Calculated properties

With PBEsol, we obtain for a thin film exposing the (001) face of W (about 14 Å thick, with titanium in place of the outermost tungsten) a near-Fermi-level density of states (DOS, window half-width ≈ 0.2 eV) of 0.817 states/eV per atom.

Calculations on a (0001) film of La3Y (about 9 Å thick) with PBEsol yield a near-Fermi-level density of states (DOS, window half-width ≈ 0.2 eV) of 2.495 states/eV per atom.

With r2SCAN, we obtain for MnGe (P213) (remark: doubtful) a near-Fermi-level density of states (DOS, window half-width ≈ 0.2 eV) of 0.462 states/eV per atom and a spin polarisation of the electronic states near the Fermi level of -13.60 %.

Calculations on the (100) surface of ordered W0.5Mo0.5Si2 (C2/m, No. 12) (slab thickness = 7.9 Å) with PBEsol yield a near-Fermi-level density of states (DOS, window half-width ≈ 0.2 eV) of 0.567 states/eV per atom.